First-principles data

crystal & case & functional & remark & effective correlation energy U (charge 0) [eV] \\
\hline
C at the Si site near the SiO2/polar 4H-SiC interfaces, model no. 3 & 3.2 Å into the 4H-SiC from interface 1, the Si face, (0001), of 4H-SiC against SiO2, at a site bonded to 4 C & HSE06 & one site in one model; this method missed its lab check & 2.95 \\